Ba2MgIn3Ge4 (P-4m2) by r²SCAN -> 4s-projected electron count per Ge site in the occupied bands 1.5, band center ε_4s − E_F of occupied Ge states -8.45 eV, 4p-projected electron count per Ge site in the occupied bands 3.3, band center ε_4p − E_F of occupied Ge states -2.80 eV
indium monofluoride (InF) (Pnma) by r2SCAN+rVV10 -> energy width ΔE of the hyperbolic window 0.18 eV, mean interband ε″ (800–2500 nm) 1.1